Y5AsSe4 (Immm, #71)
functional: the RPA on the bulk modulus (on r²SCAN's orbitals)
RPA bulk modulus: 85.4 GPa

Li2FeTiO4 (Cm, #8)
functional: HSE06 hybrid DFT
largest local moment: 3.39 μ_B
μ_0M: 0.00 T
energy change from FM to the most stable non-FM ordering: -128 meV per magnetic atom

Li2HfTeO6 (R3, #146)
functional: r2SCAN meta-GGA
magnetic moment per atom: 0.00 μB per atom

In2BiSb (I-42d, #122)
functional: the relaxation of a second structure type (r²SCAN+rVV10)
calculated band gap E_g in the α-NaFeO2-type structure with the functional used: 0.00 eV